First-principles data

* hydroxylated α-cristobalite SiO2(101) (single silanols, 4.9 OH/nm²), band of the Hf-O stretch of OH bonded to Hf (mixed with the bend of OH bonded to Hf; the higher in wavenumber of 2 such; one mode per cell) at the reacting site before the step Hf-O-H* + HfCl4 → Hf-O-HfCl3* + HCl (earlier: HfCl4 binds at O-H and loses Cl as HCl, then H2O replaces the grafted group's Cl with OH, releasing HCl (three times)), cell covering 1.6 square nanometres: r2SCAN+rVV10 (remark: such values missed their lab check in r2SCAN+rVV10; less sure, as it couples to atoms that were held) harmonic wavenumber 616 cm-1